{"compound": "BaCoOsO6", "space_group": "P312, No. 149", "method": "r²SCAN+U", "electron mass (in the ab plane) [m_e]": 4.3, "electron mass (along c) [m_e]": 7.1}
{"compound": "Y2(SeO3)3", "space_group": "P63/m, No. 176", "method": "r²SCAN", "electron mass (in the ab plane) [m_e]": 2.4, "electron mass (along c) [m_e]": 0.76}